{"compound": "TiVO4", "system": "(010) film, about 8 Å thick ({100} on the underlying tetragonal axes), with Se for the outermost O", "method": "r2SCAN", "magnetization M [μ_B/atom]": 0.17}
{"compound": "P2S6V", "space_group": "R3", "system": "free-standing 2D crystal, 2-layer stack", "method": "LDA", "magnetization M [μ_B/atom]": 0.11}
{"compound": "BaCrCuS3", "space_group": "P21/m", "method": "PBE0", "magnetization M [μ_B/atom]": 0.50}
{"compound": "Mn2GeI6", "space_group": "P-31m", "system": "sheet, 2 layers", "method": "HSEsol", "remark": "not the ground state", "magnetization M [μ_B/atom]": 1.11}